First-principles data

| Formula | Symmetry | System | Theory | Distance from the Hf atom to its nearest neighbour, P (charge +1) [Å] | Displacement of the Hf atom from the lattice site (charge +1) [Å] | Distance from the Hf atom to its nearest neighbour, P (charge 0) [Å] | Displacement of the Hf atom from the lattice site (charge 0) [Å] | Distance from the Hf atom to its nearest neighbour, P (charge -1) [Å] | Displacement of the Hf atom from the lattice site (charge -1) [Å] |
|---|---|---|---|---|---|---|---|---|---|
| zinc-blende GaP | F-43m | Hf on Ga's site | DD-RSH-CAM | 2.46 | 0.13 | 2.46 | 0.02 | 2.45 | 0.06 |